Computed values

Within DD-PBE0 on HSE06 geometries, a palladium substitutional on hafnium (PdHf) in baddeleyite-type hafnium oxide (q = -1, S = 1/2, approximately C1 symmetry) is found to have a net spin on all the Hf atoms of 0.02 electrons, a net spin on all the O atoms of 0.32 electrons and a net spin on all the Pd atoms of 0.66 electrons.

Ti on Hf's site next to Y on Zr's site in HfZrO4 in Pc (polar orthorhombic phase, Hf and Zr in alternate (001) planes, charge 0, spin 1/2, about C1 symmetry) was studied in PBEsol on HSE06 geometries (remark: a lower, rearranged state exists), where its net spin on all the Hf atoms equals 0.00 electrons, its net spin on all the O atoms equals 1.04 electrons, its net spin on all the Ti atoms equals -0.03 electrons, its net spin on all the Y atoms equals 0.00 electrons and its net spin on all the Zr atoms equals -0.01 electrons.

The silicon-vacancy pair (SiHf–VHf) in HfSiO$_{4}$ (hafnium silicate) in I4$_{1}$/amd (q = -1, S = 1/2, approximately C1 symmetry) was studied in PBEsol on HSE06 geometries, where its net spin on all the Hf atoms equals -0.01 electrons, its net spin on all the O atoms equals 1.02 electrons and its net spin on all the Si atoms equals -0.01 electrons.